tetragonal barium metatitanate, barium-site europium (Eu_Ba), in the growth that favours it most / r2SCAN with HSE06 band edges (remark: By its imaginary polar vibration the perfect crystal would distort at 0 K, and these numbers are for the undistorted form) / E_form (E_F at midgap) -0.28 eV
cubic C (110) grown on foordite SnNb2O6 (100) / r2SCAN+rVV10 / separation work 0.52 J/m² / interfacial dipole 0.75 eV
orthorhombic AuLa4N2 (Cmcm, No. 63) / DFT-r2SCAN / energy above the hull (EAH) 94 meV per atom / DOS at E_F 0.69 per eV per atom / bare electronic specific heat coefficient γ 11.41 mJ/(mol K²)
tetragonal Cr2MnV3 (P4/mmm, No. 123) / r2SCAN with spin–orbit coupling / magnetocrystalline anisotropy K -0.12 MJ/m³ / magnetocrystalline anisotropy energy -0.0098 meV per magnetic atom
orthorhombic FeIrRuTa (Pmmm, No. 47), Ir-193 Moessbauer spectrometry / DFT-r2SCAN / iridium quadrupole splitting Δ 2.71 mm/s / electric field gradient V_zz at Ir 17.5 ×10²¹ V/m² / quadrupole asymmetry parameter for iridium 0.19
tetragonal OsV7 (I4/mmm, No. 139), Os-189 Moessbauer spectrometry / DFT-r2SCAN / quadrupolar coupling constant at the Os nucleus 1.02 mm/s / electric field gradient V_zz at Os 1.43 ×10²¹ V/m² / quadrupole asymmetry parameter for osmium 0.00
monoclinic ordered AuBSe0.5S1.5 (C2, No. 5) / DFT-r2SCAN / magnitude of e²qQ/h at the B site 0.287 MHz
K5OBr2 (P21/m) / r2SCAN+rVV10 / theoretical minimum vertical gap between the valence and conduction bands 0.61 eV